WZ aluminum arsenide, -3% biaxial strain parallel to (10-10)
functional: DFT-PBEsol
lattice constant c: 6.395 Å
density: 3.832 g/cm³
mean distance to the nearest neighbour: 2.424 Å
shortest distance from As to its first shell of neighbours: 2.424 Å
longest distance from As to its first shell of neighbours: 2.449 Å
strain normal to the (10-10) plane: 2.201 %
experiment: unstrained AlAs (F-43m): density = 3.79 g/cm³ (298 K)

magnesite (magnesium carbonate)
functional: DFT-PBEsol
remark: doubtful
lattice constant c: 14.93 Å
experiment: c = 14.92 Å (magnesite)

Sc3AlN4 (R-3m), -2% uniaxial strain along [11-20]
functional: DFT-PBEsol
lattice constant c: 30.31 Å
density: 4.367 g/cm³
mean distance to the nearest neighbour: 2.154 Å
shortest distance from Sc to its first shell of neighbours: 2.197 Å
longest distance from Sc to its first shell of neighbours: 2.225 Å
mean transverse strain: 0.435 %

MoFeGa2Ge2 (P-4m2), -0.8% uniaxial strain along [100]
functional: DFT (LDA)
lattice constant c: 5.775 Å
density: 7.976 g/cm³
mean distance to the nearest neighbour: 2.489 Å
shortest distance from Fe to its first shell of neighbours: 2.538 Å
longest distance from Fe to its first shell of neighbours: 2.805 Å
mean transverse strain: 0.308 %

W4Se5Te3 (#156), uniaxial strain ∥ [1-100]: -1.5%
functional: PBE+D3(BJ)
lattice constant c: 26.37 Å
density: 9.869 g/cm³
mean distance to the nearest neighbour: 2.577 Å
shortest distance from W to its first shell of neighbours: 2.532 Å
longest distance from W to its first shell of neighbours: 2.714 Å
mean transverse strain: 0.252 %

omega-phase titanium, +1% biaxial strain parallel to (10-10)
functional: DFT-PBE
lattice constant c: 2.860 Å
density: 4.575 g/cm³
mean distance to the nearest neighbour: 2.702 Å
shortest distance from Ti to its first shell of neighbours: 2.624 Å
longest distance from Ti to its first shell of neighbours: 3.019 Å
strain normal to the (10-10) plane: -0.660 %
experiment: unstrained Ti (P63/mmc): density = 4.5 g/cm³ (298 K); unstrained Ti (ω, hexagonal, P6/mmm): a = 4.625, c = 2.813 Å (298 K)

MgCd3Cu2O6 (#156), +1.6% biaxial strain parallel to (0001)
functional: DFT-r2SCAN
remark: doubtful
lattice constant c: 14.54 Å

LiAuTaCl6 (#146), uniaxial strain ∥ [1-100]: -2%
functional: rev-vdW-DF2
lattice constant c: 17.49 Å
density: 4.810 g/cm³
mean distance to the nearest neighbour: 2.421 Å
shortest distance from Au to its first shell of neighbours: 2.465 Å
longest distance from Au to its first shell of neighbours: 2.516 Å
mean transverse strain: 0.733 %

Fe2NiNO (#107), -1.6% biaxial strain parallel to (100)
functional: DFT-PBE
lattice constant c: 12.90 Å
density: 6.616 g/cm³
mean distance to the nearest neighbour: 1.923 Å
shortest distance from Fe to its first shell of neighbours: 1.981 Å
longest distance from Fe to its first shell of neighbours: 2.087 Å
strain normal to the (100) plane: 1.543 %

GaAl2P3 (#119), +2% biaxial strain parallel to (100)
functional: DFT-PBEsol
lattice constant c: 16.70 Å
density: 2.864 g/cm³
mean distance to the nearest neighbour: 2.376 Å
shortest distance from Al to its first shell of neighbours: 2.376 Å
longest distance from Al to its first shell of neighbours: 2.401 Å
strain normal to the (100) plane: -1.133 %

Ba2TaSnO6 (#123), +2.4% biaxial strain parallel to (100)
functional: DFT-PBEsol
lattice constant c: 8.632 Å
density: 7.404 g/cm³
mean distance to the nearest neighbour: 2.222 Å
shortest distance from Ba to its first shell of neighbours: 2.954 Å
longest distance from Ba to its first shell of neighbours: 3.050 Å
strain normal to the (100) plane: -1.179 %

SrNiSnH (P4/nmm), -1.2% biaxial strain in the (100) plane
functional: DFT (LDA)
lattice constant c: 7.815 Å
density: 6.210 g/cm³
mean distance to the nearest neighbour: 2.444 Å
shortest distance from Ni to its first shell of neighbours: 2.464 Å
longest distance from Ni to its first shell of neighbours: 2.473 Å
strain normal to the (100) plane: 0.712 %

ε-gallium(II) selenide, uniaxial strain ∥ [11-20]: -1.2%
functional: PBE+D3(BJ)
lattice constant c: 15.89 Å
density: 5.090 g/cm³
mean distance to the nearest neighbour: 2.456 Å
shortest distance from Se to its first shell of neighbours: 2.469 Å
longest distance from Se to its first shell of neighbours: 2.477 Å
mean transverse strain: 0.272 %
experiment: unstrained GaSe (phase not stated): density = 5.03 g/cm³ (298 K); unstrained GaSe (ε (2H), P-6m2): a = 3.755, c = 15.946 Å

Na4CdTl3 (P-4m2), -3% biaxial strain in the (100) plane
functional: DFT-PBE
lattice constant c: 7.440 Å
density: 6.488 g/cm³
mean distance to the nearest neighbour: 3.175 Å
shortest distance from Cd to its first shell of neighbours: 3.145 Å
longest distance from Cd to its first shell of neighbours: 3.283 Å
strain normal to the (100) plane: 1.664 %

PZT 50/50 (#107), -1% biaxial strain parallel to (100)
functional: DFT-PBEsol
lattice constant c: 8.215 Å
density: 8.192 g/cm³
mean distance to the nearest neighbour: 2.052 Å
shortest distance from Ti to its first shell of neighbours: 1.833 Å
longest distance from Ti to its first shell of neighbours: 2.141 Å
strain normal to the (100) plane: 0.742 %

CoNiCu (P3m1), -1.5% biaxial strain in the (10-10) plane
functional: DFT (LDA)
lattice constant c: 5.935 Å
density: 9.897 g/cm³
mean distance to the nearest neighbour: 2.379 Å
shortest distance from Ni to its first shell of neighbours: 2.370 Å
longest distance from Ni to its first shell of neighbours: 2.453 Å
strain normal to the (10-10) plane: 1.295 %